{"compound": "gallium(III) phosphide", "system": "nanosheet", "method": "HSE03", "calculated band gap [eV]": 2.0}
{"compound": "BaSrNb2O6", "space_group": "Fm-3m", "system": "-2.25% biaxial strain in the (001) plane", "method": "MACE-MPA-0 (machine-learned potential)", "volume per atom [Å^3/atom]": 14}
{"compound": "Bi3InSeSTe4", "system": "nanosheet", "method": "PBE+D3", "remark": "doubtful", "conduction band minimum below the vacuum level [eV]": 4.6}
{"compound": "HfZrN", "space_group": "Cmmm", "system": "-3.6% biaxial strain in the (100) plane", "method": "SevenNet-l3i5 (machine-learned potential)", "volume per atom [Å^3/atom]": 15}